Simulation summary

Calculations on a (110) thin film of CdSe (thickness of about 9 Å, with substitution of the outermost Se by Te) with PBEsol yield a mean distance to the closest neighbouring atom of 2.634 Å, a thickness d from the bottommost to the topmost atom of 7.415 Å and a substituent–host nearest-neighbor distance in the film of 2.735 Å. Calculations on CsCl-type FeRh(110) (d_slab = 4.3 Å) with PBE yield a mean distance to the closest neighbouring atom of 2.522 Å, a separation of the film's two opposite outermost atomic planes of 2.127 Å and a closest atom–atom distance of 2.522 Å. With PBEsol, we obtain for PtCoSi4(11-20) (space group R-3m, No. 166) (d_slab = 5.8 Å) a mean distance to the closest neighbouring atom of 2.293 Å, a separation of the film's two opposite outermost atomic planes of 3.971 Å and a closest atom–atom distance of 2.252 Å. With PBEsol, we obtain for TaWMo(100) (space group Fmm2, No. 42) (d_slab = 7.9 Å) a mean distance to the closest neighbouring atom of 2.603 Å, a separation of the film's two opposite outermost atomic planes of 6.339 Å and a closest atom–atom distance of 2.529 Å. With PBEsol, we obtain for Zr2CN(110) (space group P4/mmm, No. 123) (d_slab = 9.2 Å) a mean distance to the closest neighbouring atom of 2.222 Å, a separation of the film's two opposite outermost atomic planes of 6.996 Å and a closest atom–atom distance of 2.125 Å. With PBEsol, we obtain for In4GaPAs4(010) (space group Imm2, No. 44) (d_slab = 8.4 Å) a mean distance to the closest neighbouring atom of 2.552 Å, a separation of the film's two opposite outermost atomic planes of 7.118 Å and a closest atom–atom distance of 2.425 Å. With PBEsol, we obtain for MgNiO2(11-20) (space group R-3m, No. 166) (d_slab = 6.0 Å) a mean distance to the closest neighbouring atom of 1.994 Å, a separation of the film's two opposite outermost atomic planes of 4.310 Å and a closest atom–atom distance of 1.961 Å. With PBEsol, we obtain for YTaO4(100) (space group P2_1, No. 4) (d_slab = 15.3 Å) a mean distance to the closest neighbouring atom of 2.008 Å, a separation of the film's two opposite outermost atomic planes of 14.65 Å and a closest atom–atom distance of 1.838 Å. Calculations on the (001) surface of SrCuO2 (space group Cmcm) (7.8 Å film) with PBEsol yield a mean distance to the closest neighbouring atom of 2.018 Å, a separation of the film's two opposite outermost atomic planes of 5.951 Å and a closest atom–atom distance of 1.856 Å. With PBE, we obtain for Cd2Zn2SeTe3(11-20) (space group R3m, No. 160) (d_slab = 8.9 Å) a mean distance to the closest neighbouring atom of 2.638 Å, a separation of the film's two opposite outermost atomic planes of 7.602 Å and a closest atom–atom distance of 2.617 Å. Calculations on a (001)-oriented surface of lautite (CuAsS) (d_slab = 5.4 Å) with r²SCAN yield a mean distance to the closest neighbouring atom of 2.158 Å, a separation of the film's two opposite outermost atomic planes of 4.138 Å and a closest atom–atom distance of 2.119 Å. With PBEsol, we obtain for ordered Mg0.5Zn0.5O(11-20) (space group P3m1, No. 156) (d_slab = 6.5 Å) a mean distance to the closest neighbouring atom of 1.908 Å, a separation of the film's two opposite outermost atomic planes of 4.925 Å and a closest atom–atom distance of 1.868 Å. With PBE+D3(BJ), we obtain for a 2D form of AlCl3 (space group C2/m, No. 12) (3-layer) a mean distance to the closest neighbouring atom of 2.332 Å, a thickness d from the bottommost to the topmost atom of 14.43 Å and a mean spacing of neighbouring layers of 5.879 Å. With r²SCAN+D3(BJ), we obtain for a sheet of WHfSe4 (space group Cm) (2 layers) a mean distance to the closest neighbouring atom of 2.572 Å, a thickness d from the bottommost to the topmost atom of 9.924 Å and a mean spacing of neighbouring layers of 6.463 Å. With PBE, we obtain for ordered Ga0.25Al0.75(100) (space group P2_1/m, No. 11) (d_slab = 13.3 Å) a mean distance to the closest neighbouring atom of 2.824 Å, a separation of the film's two opposite outermost atomic planes of 12.36 Å and a closest atom–atom distance of 2.814 Å. Calculations on a 2D form of Bi2Sb2STe5 (space group Pm, No. 6) (2-layer) with PBE+D3(BJ) yield a mean distance to the closest neighbouring atom of 2.936 Å, a thickness d from the bottommost to the topmost atom of 17.57 Å and a mean spacing of neighbouring layers of 10.04 Å.